Calculated properties

| crystal | system | theory | remark | result |
|---|---|---|---|---|
| the aqueous cleavage of the Si-N bond of Si(NHSiH3)F2-NHSiH3 (a cluster model of silicon nitride) by water (helped by H3PO4) | 3 further explicit waters, etchant at 1 mol/L, associative path | ωB97M-V/SMD//B3LYP-D4 | this method missed its lab check | electronic energy of the sixth intermediate relative to the separated reactants (adduct) -71.2 kJ/mol; electronic energy of the seventh transition state relative to the separated reactants (H transfer) -39.8 kJ/mol; electronic energy of the seventh intermediate relative to the separated reactants (adduct) -75.0 kJ/mol; electronic energy of the eighth transition state relative to the separated reactants (Si-N breaks) -44.9 kJ/mol; electronic energy of the exit-channel complex relative to the separated-reactant asymptote -115.1 kJ mol⁻¹ |
| aqueous cleavage of the Si-N bond of Si(NH2)2F-NHSiH3 (a cluster model of silicon nitride) by water (helped by NH4⁺) | 3 additional explicit water molecules, 1 M etchant, associative mechanism | ωB97M-V/SMD//B3LYP-D4 | this method missed its lab check | electronic energy of the sixth intermediate relative to the separated reactants (adduct) -128.7 kJ/mol; electronic energy of the seventh transition state relative to the separated reactants (Si-N breaks) -93.1 kJ/mol; electronic energy of the exit-channel complex relative to the separated-reactant asymptote -147.8 kJ mol⁻¹ |
| acid attack by aqueous H3O⁺ on the silicon nitride model cluster Si(NH2)3-NHSiH3 with hydrolysis of its Si–N bond | 3 additional explicit water molecules, 1 M etchant, associative mechanism | ωB97M-V/SMD//B3LYP-D4 | this method missed its lab check | electronic energy of the sixth intermediate relative to the separated reactants (adduct) -157.0 kJ/mol; electronic energy of the seventh transition state relative to the separated reactants (Si-N breaks) -144.0 kJ/mol; electronic energy of the exit-channel complex relative to the separated-reactant asymptote -198.4 kJ mol⁻¹ |
| aqueous cleavage of the Si-N bond of Si(NH2)3-N(SiH3)2 (a cluster model of silicon nitride) by water (helped by NH4⁺) | 3 additional explicit water molecules, 1 M etchant, associative mechanism | ωB97M-V/SMD//B3LYP-D4 | this method missed its lab check | electronic energy of the sixth intermediate relative to the separated reactants (adduct) -69.8 kJ/mol; electronic energy of the seventh transition state relative to the separated reactants (Si-N breaks) -61.0 kJ/mol; electronic energy of the exit-channel complex relative to the separated-reactant asymptote -133.0 kJ mol⁻¹ |